r2SCAN+rVV10 with spin–orbit coupling predicts that Si monovacancy in a free-standing MoSi2N4 monolayer (remark: such values missed their lab check) has a trap level Et − Ev (0/-) of 0.17 eV, a trap depth Ec − Et (0/-) of 1.73 eV and a vacuum-aligned ε(0/-1) of -5.30 eV.
HSE06 gives Cr in an interstitial position in rhombohedral TiBaO3 [R3m] (remark: a lower state may be missing; less sure for a partly filled d or f shell; a charge may not be stable; an unsure finite-size correction; the carriers may be the host's own; the host's gap is unsure; this method missed its lab check) a trap level Et − Ev (6+/5+) of 0.21 eV and a trap depth Ec − Et (6+/5+) of 4.08 eV.
G₀W₀@r2SCAN + r2SCAN+rVV10 relaxation energies predicts that a substitutional Zr impurity at the B site in h-BN (remark: less sure for a partly filled d or f shell; the host's gap may be too narrow; not converged with the cell's size; not checked against measurements) has a trap level Et − Ev (+/0) of 4.06 eV.
HSE06 predicts that antisite N on the Al sublattice in AlN (charge-state-specific ground-state geometry) (remark: not checked against measurements) has a trap level Et − Ev (2+/+) of 1.30 eV, a pressure coefficient of ε(+2/+1) − EV of 28 meV/GPa and a pressure dependence of the (+2/+1) level depth below EC, d(EC − ET)/dP of 15 meV/GPa.
r2SCAN with HSE06 band edges + a hydrogenic model with r2SCAN's band mass gives a substitutional F impurity at the O site in anatase TiO2 [I41/amd] (remark: the host's gap is unsure; this method missed its lab check) a trap level Et − Ev (+/0) of 3.63 eV and a trap depth Ec − Et (+/0) of 0.00 eV.
DD-r2SCAN gives an O vacancy in alpha-quartz SiO2 [P3221] (total spin moment of 0 μB in the +2 charge state and 1 μB in the +1 charge state) (remark: one charge is never the lowest (negative U)) a trap level Et − Ev (2+/+) of 4.93 eV and a trap depth Ec − Et (2+/+) of 5.65 eV.
DD-r2SCAN gives a pair made of Zn on a lattice site and B on a lattice site in Si (charge-state-specific ground-state geometry) (remark: the pair may not be bound) a trap level Et − Ev (-/2-) of 0.75 eV, a pressure coefficient of ε(-1/-2) − EV of -32 meV/GPa and a pressure dependence of the (-1/-2) level depth below EC, d(EC − ET)/dP of 15 meV/GPa.
HSE06 predicts that Nb_W–V_Se complex in free-standing monolayer 2H-WSe2 (remark: such values missed their lab check) has a trap level Et − Ev (0/-) of 0.54 eV, a trap depth Ec − Et (0/-) of 1.53 eV and a vacuum-aligned ε(0/-1) of -4.93 eV.